## hexagonal SiC in P6₃mc, N_C at a 90° C-core Shockley partial on the (0001) basal plane, 4H polytype, Burgers vector 1/3⟨1-100⟩, line along ⟨11-20⟩, glide plane (0001), core structure: glide set, with the single-period reconstruction, one defect per 12.3 Å of line
r²SCAN results
remark: this method missed its lab check in Si; the clean core has a lower form, which was corrected for
binding energy to the dislocation (positive = attractive) at a Fermi level 0.51 eV above the VBM: 0.53 eV
binding energy to the dislocation (positive = attractive) at a Fermi level 2.07 eV above the VBM: 2.20 eV

## cubic InP in F4̄3m, In on P's site at the In core of the 30° Shockley partial, Burgers vector 1/6⟨112⟩, line along ⟨110⟩, glide plane (111), core structure: glide set, with its core atoms paired along the line, one defect per 16.7 Å of line
HSE06 on r²SCAN geometries results
remark: the same calculation in r2SCAN missed its lab check in Si
binding energy to the dislocation (positive = attractive) at a Fermi level 0.83 eV above the VBM: 1.29 eV
binding energy to the dislocation (positive = attractive) at a Fermi level 1.33 eV above the VBM: 0.90 eV

## cubic Si in Fd3̄m, W substituting for Si at the 90° Shockley partial, Burgers vector 1/6⟨112⟩, line along ⟨110⟩, glide plane (111), core structure: glide set, with the double-period reconstruction, one defect per 15.4 Å of line
HSE06 on r²SCAN geometries results
remark: the same calculation in r2SCAN missed its lab check
binding energy to the dislocation (positive = attractive) at a Fermi level 0.09 eV above the VBM: 0.84 eV
binding energy to the dislocation (positive = attractive) at a Fermi level 0.97 eV above the VBM: 1.27 eV